Calculated properties

| formula | space group | system | theory | result |
|---|---|---|---|---|
| MnNiF4 | Cmmm, orthorhombic | - | PBE0 | calculated occupied-unoccupied gap 4.982 eV; maximum spin magnetic moment on a single atom 4.200 μ_B |
| Ga4Sb3Bi | P-4m2 | Si substituting for Ga (next to 2 Bi and 2 Sb), 1 in 16 | PBE+D3(BJ) | calculated occupied-unoccupied gap 0.000 eV |